Calculated properties

Calculations on Hf2Zr4Sn3C3 (space group C2/c) with r²SCAN yield a formation energy of -0.86 eV per atom.

Calculations on LaZnIn4 (space group P21/m) with r²SCAN yield a formation energy of -0.37 eV per atom.

With r²SCAN, we obtain for Rb3RuF6 (space group P-1) a formation energy of -2.60 eV per atom.

Calculations on AuV2S4 (space group Imm2) with r²SCAN yield a formation energy of -0.90 eV per atom.

With r²SCAN, we obtain for Pd8ZnSe2 (space group Cm) a formation energy of -0.23 eV per atom.

Calculations on La2MgGa3Al4 (space group P-4m2) with r²SCAN yield a formation energy of -0.46 eV per atom.

Calculations on Pd14SnSb (space group P4/mmm) with r²SCAN yield a formation energy of -0.23 eV per atom.

Calculations on Y4C2TeS (space group P-6m2) with r²SCAN yield a formation energy of -1.29 eV per atom.

Calculations on Y6NpO12 (space group R-3) with r²SCAN yield a formation energy of -3.78 eV per atom.

Calculations on Ba2Pt6AlGe (space group C2/m) with r²SCAN yield a formation energy of -0.81 eV per atom.

With r2SCAN+rVV10, we obtain for Rb2Sc2PaS6 (space group C2/m) a formation energy of -2.00 eV per atom.

Calculations on Bi (bismuth) (space group C2/m) with r2SCAN+rVV10 yield a formation energy of 0.07 eV per atom.